Calculated properties

RPBE//rev-vdW-DF2 run on the reaction CHC(O)CO* → CHC(C)O* + O* on Ir(100) (remark: not checked against measurements) finished: reaction energy E_rxn, non-interacting separate adsorbates = 0.00 eV
one-shot HSE06 on r2SCAN+rVV10 orbitals and geometries run on Pca2_1 ZrO2 (100) slab in vacuum (6 cation layers), 2 Nd_Zr (top cation layer) + 1 V_O per 1×2 cell, cell area 51 Å², clean slab, polar axis ∥ [001] (remark: not checked against measurements; the doped film is only metastable; the k-mesh can miss a band edge; 4f levels left out) finished: ionization energy (IE) on the side nearer the dopant atoms = 6.80 eV, energy from the valence band maximum to the vacuum level at the far face = 8.35 eV, dopant-side electron affinity = 1.94 eV, far-side electron affinity = 3.49 eV, theoretical energy band gap (counting any surface states) = 4.86 eV
HSE06 on r2SCAN+rVV10 geometries run on antipolar orthorhombic (Pbca) HfO2 with Sc on 6.25% of the cation sites and compensating vacancies on 1.56% of the O sites, clamped to the polar phase's (001) plane at +2% biaxial strain, in its own lowest orientation, one quasi-random Hf30Sc2O63 cell (remark: not checked against measurements) finished: energy referenced to the polar Pca21 film = -14.6 meV per formula unit
r2SCAN+rVV10 run on bare Ta(110), reaction Ni(CO)4 → Ni(CO)3* + CO* (dissociative adsorption), 1.23 nm² cell (remark: not checked against measurements) finished: precursor-state adsorption energy before reaction (negative = bound) = -7.54 eV, energy of the product relative to the separated reactants = -7.07 eV, ΔE_rxn from the separated reactants to the product, at the most favourable site found = -8.54 eV
RPBE//rev-vdW-DF2 run on reaction Ta(NH3)Cp2* → Ta(NH2)Cp2* + H* on N-terminated ε-TaN(10-11) finished: activation energy from the adsorbed reactant = 0.89 eV
PW6B95-D3(BJ)//ωB97X-D3(BJ) run on bimolecular gas-phase exchange TaH3Br2 + SiH4 → TaH4Br + SiH3Br (remark: not checked against measurements) finished: enthalpy of reaction at 298 K = 124.3 kJ/mol
r2SCAN-D4/SMD//B3LYP-D4 run on Ge(SiH3)(OH)2-SiH3 + HO2⁻ reaction in aqueous solution (Ge–Si bond oxidation, SiGe cluster model), 1 further explicit water, etchant at 1 mol/L, a second alternative to the lowest path found, multistep oxidation (remark: this method missed its lab check; rough, as a constrained structure stands in for a saddle; with so few waters the barrier may be far off; ωB97M-V's barriers for Ge and SiGe are far above those from measured etch rates) finished: activation free energy at 25 °C (largest rise from the reactants or any earlier minimum) = 20.4 kJ/mol
RPBE ΔSCF on r2SCAN+rVV10 geometries run on clean Pd(111), surface Pd atom (bonded to 9 Pd, and to Cl of the adsorbate; level with the adsorbate-free surface's top heavy atom; one of 4 alike) beside reacted SiCl4 (split into Cl3Si (on Pd) and Cl (on Pd)), at a coverage of 0.95/nm² (remark: its lab check passed, but had no case like this; other products may be lower) finished: Pd 3d5/2 binding energy (referenced to the Fermi level, calibrated to one measured line) = 334.99 eV, Pd 3d5/2 CLS relative to the substrate component = -0.09 eV
rev-vdW-DF2 run on dissociation of adsorbed Ni(CH2CHCH2)2 into Ni(CH2CHCH2)(CH2CCH2)* and H* on Ni-terminated δ-Ni2Si(100) (lattice parameters b < a < c) bearing 5.7 Cl atoms per nm², in-plane cell area 1.05 nm² (remark: this method missed its lab check on clean surfaces' barriers; the layer rearranges into a higher form than its reference, and a lower one may exist; DFT didn't follow the whole path; it binds differently on the clean surface) finished: ΔΔE_TS (covered − clean, each vs. gas phase) = 1.52 eV
PBEsol + harmonic transition-state theory on rescaled r2SCAN geometries and vibrations run on single B atom inserted into amorphous TiN, ensemble average over cells, tunneling effects ignored (remark: not checked against measurements; the glass itself settled at a site, which makes this unsure; a most stable site has a host atom moved to another place, and a lower one may have been missed; an unconverged hop may be higher; for H in metallic glasses such barriers are mostly above the measured ones; a learned potential made the glass; may be off by several orders of magnitude) finished: diffusion coefficient at 25 °C as log₁₀(D/(m²/s)) = -48.3, diffusion coefficient at 100 °C as log₁₀(D/(m²/s)) = -40.0, diffusion coefficient at 400 °C as log₁₀(D/(m²/s)) = -25.2
HSE06 run on α-As2Se3, rhodium-on-arsenic substitution (Rh_As), site 4e (3 × Se, mean bond length 2.42 Å) (remark: less sure for a partly filled d or f shell) finished: (0/-1) CTL above the VBM = 1.49 eV, (0/-1) CTL below the CBM = 0.55 eV
PBE0-D4//rev-vdW-DF2 run on the sublimation Zn4(C5H9O2)4(Et)4(s) → Zn4(C5H9O2)4(Et)4(g) (C5H9O2 has SMILES [O-]CC1CCCO1), molecular crystal, space group I41/a, 2 formula units per primitive cell (remark: the same calculation in rev-vdW-DF2 missed its lab check on differences between like compounds) finished: sublimation energy excluding zero-point and thermal contributions = 159.1 kJ/mol, enthalpy of sublimation at 298 K = 157.8 kJ/mol, DFT-D4 dispersion term in the electronic sublimation energy = 186.2 kJ/mol